Simulation summary

Within B3LYP-D4/C-PCM with no outer waters, Fe(C3H4N2)(OH)(H2O)4⁺ (aq) (octahedral, quintet, ligand bound by 1 ring N, protonated at ring N; ligand, in any protonation state: pyrazole) is found to have a Fe–N_ring bond distance of 2.183 angstrom, a Fe–OH bond length of 1.970 angstrom, a length of the shortest Fe–OH₂ bond of 2.215 angstrom and a longest Fe–O(H2O) bond of 2.233 angstrom.

Within scalar-relativistic r²SCAN, the isolated neutral Cr–Cs diatomic system (lowest-lying state found, unrestricted orbitals) is found to have a S² expectation value at an internuclear distance of 2.2 Å of 8.90, a S² expectation value at an internuclear distance of 2.4 Å of 8.91, a S² expectation value at an internuclear distance of 2.6 Å of 8.89, a S² expectation value at an internuclear distance of 2.8 Å of 8.89 and a S² expectation value at an internuclear distance of 3 Å of 8.90.

Within transition-state theory on rev-vdW-DF2//r²SCAN+rVV10, the reaction aniline → aniline* (which only swaps a proton with the surface) on amorphous TiO2 with 4.1 OH per nm² (1.46 nm² cell, gas at 10 Pa) (remark: this method missed its lab check on sticking probabilities; one patch of a glass that a learned potential made; the saddle may be that of another motion; the step only swaps a proton, and leaves the molecule whole; with estimated vibrations) is found to have a decadic logarithm of the rate coefficient in s⁻¹ for reaction out of the adsorbed state at 250 °C of 2.3.

Be-doped polar orthorhombic ZrO2 (Pca2₁) with Be on 3.12% of cation sites and charge-compensating vacancies on 1.56% of O sites ((111) thin film under +2% epitaxial strain, equal biaxial, one Zr31BeO63 SQS supercell, single-domain, Cartesian 1 along the longest lattice vector of the polar cell, 3 along +P with fluorite as the zero of polarization) was studied in r2SCAN meta-GGA (remark: not checked against measurements; the polar phase is strongly distorted), where its d33,f (clamped film, out-of-plane) equals 1.80 pm/V.

Ge at the Al position (GeAl) in α-Al2O3 (space group R-3c) (charge -2, spin 1/2, about C3 symmetry, nucleus: Al with 6 O at 1.84 to 2.00 Å, 4.52 Å from the atom with the most spin, mean of 3 alike) was studied in r²SCAN on HSE06 geometries (remark: this charge is never the stable one), where its ²⁷Al nuclear quadrupole coupling constant (NQCC) equals 2.33 MHz and its spin density integrated over the atom's Voronoi cell equals 0.002 electrons.

Within DFT-LDA, the 8-formula-unit perovskite BaTiO3 cell containing 1 Ca in place of Ti and 1 vacant O site (most favorable arrangement found, cell and ions relaxed, space group Pm, pseudo-cubic axes with a ≤ b ≤ c, monodomain fixed-strain response at 0 K) (remark: the same calculation in r2SCAN+rVV10 missed its lab check; a lower form of the perovskite cell exists; a very soft mode makes the permittivity uncertain along one axis; functionals give different space groups; the cell is polar, so this may be a frozen ferroelectric's response) is found to have a smallest principal value of the zero-frequency dielectric tensor of 26.2, an intermediate principal static dielectric constant of 28.0 and a largest eigenvalue of the static dielectric tensor of 310.

dissociative ionization of gas-phase GaOF by electron impact to give GaO⁺ + F + 2e⁻ was studied in CCSD(T)//ωB97X-D3(BJ) (remark: not checked against measurements), where its 0 K thermochemical limit for the reaction equals 14.79 eV.

Within transition-state theory on rev-vdW-DF2//r²SCAN+rVV10, the reaction O-H* + Mo(cht)(CO)3 → O-Mo(CO)3(cht·H)* (Mo(cht)(CO)3 = tricarbonyl(cycloheptatriene)molybdenum) at a full inhibitor layer of bis(dimethylamino)dimethylsilane (bound by SiMe2(NMe2)2 + H* → SiC4H12N* + C2H7N; 2.1 per nm²) on amorphous SiO2 surface bearing 4.1 OH groups per nm² (1.45 nm² slab cell, gas phase at 10 Pa) (remark: not checked against measurements; one patch of a glass that a learned potential made; the slab has a lower form; with estimated vibrations) is found to have a decadic logarithm of the rate coefficient in s⁻¹ for reaction out of the adsorbed state at 250 °C of -4.4.

a contact between two silicon-terminated (111) faces of fluorite-phase CoSi2 with 8.2 hydrogen atoms per square nanometer in between (sequence from the lowest layer up, close-packed rows parallel, top and bottom leads aligned) was studied in r2SCAN meta-GGA (remark: an idealized interface), where its mean Bader charge of the interlayer's H atoms equals -0.44 e, its shortest hydrogen-silicon distance equals 1.64 angstrom and its shortest hydrogen-cobalt distance equals 1.59 angstrom.

the gas-phase dissociation GeCl3(NEt2) → GeCl3 + NEt2 was studied in r²SCAN-D4//ωB97X-D3(BJ) (remark: not checked against measurements), where its bond dissociation energy (BDE) at 0 K equals 2.71 eV.

Diffusion of interstitial F in TiSi2 (space group Cmcm) (along [010], the slowest diffusion direction) was studied in RPBE + harmonic transition-state theory on rescaled r²SCAN geometries and vibrations (remark: not checked against measurements; most of the impurity would be trapped at vacancies, so a measured diffusivity would be lower), where its base-10 logarithm of the diffusivity D (m²/s) at 100 °C equals -14.0, its base-10 logarithm of the diffusivity D (m²/s) at 400 °C equals -10.3, its base-10 logarithm of the diffusivity D (m²/s) at 800 °C equals -8.8, its effective activation energy of diffusivity, −kB d(ln D)/d(1/T), at 400 °C equals 0.59 eV and its log10 D0 (D0 in m²/s, T = 400 °C) equals -5.9.

CH3N(CH2)CH2* → CH3N(CH)CH2* + H* on Mo(110) was studied in optB88-vdW//rev-vdW-DF2 (remark: the same calculation in rev-vdW-DF2 missed its lab check), where its forward activation barrier from the adsorbed reactant equals 0.64 eV.

the gas-phase reaction SbF3 → SbF2 + F was studied in PBE0-D3(BJ), where its bond dissociation enthalpy at 298 K equals 472.6 kJ/mol and its entropy of reaction at 298 K and 1 bar equals 143 J/(mol K).

Within r²SCAN + Boltzmann transport with a constant mean free path, AlB2-type Ga2Ca (cell and coordinates from the r²SCAN meta-GGA) (remark: this method missed its lab check; the lattice has imaginary phonons at 295 K in one or more functionals) is found to have an apparent Hall density at T = 295 K based on the magnitude of the average RH of 2.15 ×10²² cm⁻³ and a ratio of Hall mobility to mean free path (in nm) at 295 K of 1.79 cm²/Vs.

Fd-3m Ge_(1−x)As_x with x = 1.85% (8.1×10²⁰ substitutional As atoms per cm³) (periodic charge-neutral doping, pristine r2SCAN lattice constants, SOC not included, using the L-valley conduction band edge) was studied in r2SCAN meta-GGA (remark: the same calculation in HSE06 missed its lab check; the band edge that is followed isn't the host's outermost in this method), where its theoretical doping-induced band gap change between the host-like band edges equals -0.055 eV.

Within ωB97X-D3(BJ), gaseous WO2(OEt)2 (name: diethoxodioxotungsten) is found to have a minimum W–O distance between central atom and ligand of 1.708 angstrom, a maximum W–O distance (central atom to ligand) of 1.866 angstrom, an O-W-O bond angle (min.) of 107 ° and a ∠(O–W–O)_max of 111 °.